With PET-MAD-S 1.6 (machine-learned potential), we obtain for LaPdSi in P-6m2 (+2.4% strain along [1-100], no Poisson relaxation) a strain energy Es of 5.352 meV/atom and an applied uniaxial stress (σ > 0 for tension) of 3.135 GPa.
Calculations on PbHfO3 in Cm with DFT (PBEsol) yield an ω_max(Γ) of the simulation cell of 772.1 1/cm.
With r2SCAN+rVV10, we obtain for Ba2Zn2AsSbF2 in P4mm (-1.5% uniaxial deformation along [100]) (remark: doubtful: the gap is so narrow that the bands may be crossed or inverted) a calculated bandgap of 0.09 eV.
Calculations on Al7As2Sb5 in R3m with r2SCAN meta-GGA yield a cell volume per atom of 27.5 Å³ per atom.
Calculations on NbWS4 in Amm2 with r2SCAN+D3(BJ) yield an a of 12.30 Å, a b-axis length of 3.258 Å, a lattice parameter c of 5.614 Å, a density of 5.976 g/cm³ and a nearest-neighbor distance averaged over all atoms of 2.435 Å.
With WC, we obtain for ordered In0.75Ga0.25 in Pm-3m a density of states N(E) averaged over approximately EF ± 0.2 eV of 0.492 states/eV per atom and a mean carrier speed at the Fermi energy of 11.17 10⁵ m/s.
Calculations on L12 TaIr3 in Pm-3m with vdW-DF3-opt2 yield a calculated bandgap of 0.00 eV.
With EAM (force field), we obtain for PtNi2Al in I-4m2 (remark: without LO-TO splitting) a highest optical phonon frequency at Γ of 316 1/cm.
Calculations on 3R-WS2 in R3m (+3.6% shear deformation between [11-20] and [1-100]) with r2SCAN meta-GGA yield a calculated direct gap Eg,dir of 2.058 eV. Measurements on unstrained WS2 (3R, R3m) find a smallest direct gap of 2.06 eV (77 K, A exciton transition energy, exciton binding not added).
Calculations on Tl4SbAsBi2 in I-4 with r2SCAN meta-GGA yield a density of states N(E) averaged over approximately EF ± 0.2 eV of 0.145 states/eV per atom.
With PET-MAD-S 1.6 (machine-learned potential), we obtain for Pt2CuGa in Fm-3m an enthalpy of formation of -0.49 eV atom⁻¹.
Calculations on LaIrAl in P-62m with DFT (PBEsol) yield an enthalpy of formation of -0.76 eV atom⁻¹.
With SCAN+rVV10, we obtain for ZrPtSSe3 in P3m1 (+2.25% equibiaxial strain in (0001)) a strain energy Es of 11.96 meV/atom and an average in-plane normal stress (+ tensile, − compressive) of 3.695 GPa.
With PBEsol+DMFT, we obtain for CoBi2O6 in P-31m a largest lasting magnetic moment of any d shell in the paramagnetic regime of 2.824 μ_B and a max. d-shell μ_inst of 2.866 μ_B.
With r2SCAN meta-GGA, we obtain for Ta6MoRh in Cmmm an electron-phonon interaction constant lambda of 0.445 and an electron mean free path λ (300 K) of 7.402 nm.
Calculations on K3Na6As2P in Immm with HSE06 hybrid DFT (remark: without LO-TO splitting) yield a highest optical phonon frequency at Γ of 207 1/cm.